First-principles data

Calculations on allochalcoselite (PbCu6O8Se2Cl5) with r2SCAN+U yield a magnetic moment of 0.0 Bohr magnetons per atom.